## isolated neutral Mg–Lu atom pair, lowest electronic state found, classical scattering by the repulsive part of the potential, Lu striking Mg at rest, by laboratory energy
scalar-relativistic r²SCAN results
remark: not checked against measurements
nuclear stopping cross section (at 820 eV): 670 eV Å²
nuclear stopping cross section (at 2460 eV): 1150 eV Å²
nuclear stopping cross section (at 8199 eV): 1960 eV Å²
nuclear stopping cross section (at 24596 eV): 2960 eV Å²

## isolated neutral Ne–Lu atom pair, lowest electronic state found, classical scattering by the repulsive part of the potential, Lu striking Ne at rest, by laboratory energy
scalar-relativistic r²SCAN results
remark: not checked against measurements
nuclear stopping cross section (at 967 eV): 582 eV Å²
nuclear stopping cross section (at 2901 eV): 1030 eV Å²
nuclear stopping cross section (at 9670 eV): 1800 eV Å²
nuclear stopping cross section (at 29011 eV): 2690 eV Å²